{"formula": "initially bare wurtzite ZnO(10-10) with 4.5 O per 100 Å² replaced by S", "case": "reaction O(surface) + H2S(g) → S(surface) + H2O(g), surface unit cell of 1.34 nm²", "xc": "RPBE//r2SCAN+rVV10", "remark": "not checked against measurements", "mean differential reaction energy over the range from zero to this coverage [eV]": -0.94, "mean energy of reaction for raising the coverage from 3.0 per nm² to this value [eV]": -0.63}
{"formula": "N adsorbed on clean Cu(111), coverage 4.6 nm⁻²", "case": "reaction N(g) → N(surface), surface unit cell of 0.66 nm²", "xc": "rev-vdW-DF2//r2SCAN+rVV10", "remark": "r2SCAN+rVV10 missed its lab check; a rebuilt layer, which a real surface needn't reach", "mean differential reaction energy over the range from zero to this coverage [eV]": -4.01}